Crystal  Symmetry  Case  Method  Remark  Result
CCl4  C2/c  -  r²SCAN+D3(BJ)  -  average distance from the Cl site to the atoms in its nearest-neighbour shell 1.772 Å
Ir7Al3  C2/m  +2% equibiaxial strain in (010)  r2SCAN  -  length of lattice vector a 13.71 Å; cell parameter along the b axis 4.010 Å; c 5.367 Å; calculated density 16.64 g/cm^3; mean nearest-neighbor separation 2.526 Å; d_min(Ir–first shell) 2.514 Å
In3Ga2As5  I-4m2  -  PBEsol  -  enthalpy of formation -0.22 eV atom⁻¹
Ga4AsSb3  I-42m  -  optB88-vdW  -  volume 28.2 A^3/atom
Li2InGaSe2Te2  C2  -  rVV10  -  direction-averaged hole mass m_h (harmonic mean) 0.358 m_0
Ba4Ag8SnBiAs6  I-42m  -  GAM  -  density of states N(E) averaged over approximately E_F ± 0.4 eV 0.352 states/eV per atom
Hf2Zr6ON  Fm-3m  +1% uniaxial strain along [110]  TM  -  density of states N(E) averaged over approximately E_F ± 0.2 eV 0.807 states/eV per atom
Sr2NiF6  P-3m1  -  HSE06  -  computed band-gap energy 6.48 eV
Sr2FeMoSe6  Fm-3m  -  AM05  -  computed band-gap energy 0.00 eV
Rb2SnH5F  I4mm  +2.25% uniaxial strain along [100]  mBJ  -  50th-percentile optical transition energy 10.50 eV
TaRh  Pnma  -  PET-MAD-S 1.6 (machine-learned potential)  without LO-TO splitting  highest optical phonon frequency at Γ 218 cm^-1
V4AuAlSi2  P-6m2  -  PBEsol  -  compression modulus 138 GPa
La2NSF  C2/m  -  PBEsol  -  volume 20.9 A^3/atom
CaPdCl4  I4/mcm  -  MACE-MPA-0 (machine-learned potential)  -  Hill-averaged shear modulus G_H 13.13 GPa; Hill-averaged Young's modulus 35.17 GPa; single-crystal elastic constant C11 45.19 GPa; single-crystal elastic constant C12 34.78 GPa; single-crystal elastic constant C13 24.41 GPa; single-crystal elastic constant C33 73.96 GPa
SrNbNO2  Ima2  -  r2SCAN  -  volume 13.5 A^3/atom
Ti2PtNiSi2  R3m  -  r2SCAN  doubtful: two programs disagree under PBEsol  conduction-band effective mass 2.89 m_0
Ag2ZnCl4  Aem2  -  PBEsol  -  ΔE vs. I-4 order 29.58 meV/atom
Nb2MnIn  P4/mmm  -1.5% equibiaxial strain in (001)  MACE-MPA-0 (machine-learned potential)  -  strain energy 5.916 meV/atom; average in-plane stress (σ_xx + σ_yy)/2 (tensile > 0) -3.731 GPa
CaCuAuSn2  P2/c  -  SevenNet-0 (machine-learned potential)  -  enthalpy of formation -0.42 eV atom⁻¹
WTiTa2O8  Cm  -  r2SCAN  -  calculated density 7.825 g/cm^3; mean nearest-neighbor separation 1.907 Å; length of lattice vector a 12.59 Å; cell parameter along the b axis 3.926 Å; c 6.653 Å; interaxial angle β in the conventional cell 111.3 deg
ZrPtIn  P-62m  -  PBEsol  -  density of states N(E) averaged over approximately E_F ± 0.2 eV 0.324 states/eV per atom
Sr4ZnCdSn4O2S12  P-4  -  r2SCAN  -  computed band-gap energy 2.48 eV
Hf4Ru5Zn  P4/mmm  -  TASK  -  computed band-gap energy 0.00 eV
Rh3Al4  R-3m  -  r2SCAN  -  enthalpy of formation -0.99 eV atom⁻¹